Simulation summary

Formula  System  Theory  Remark  Δ(E$_{vac}$ − E$_{VBM}$) relative to the bare film (bulk VBM, mean of the two faces) [eV]
free-standing rutile (P42/mnm) GeO$_{2}$(101) slab with 6 cation layers  2×1 cell, with 2 HF taken up on each face per 46 Å² cell  one-shot HSE06 on r2SCAN+rVV10 orbitals and geometries  not checked against measurements; sensitive to the arrangement of H  0.39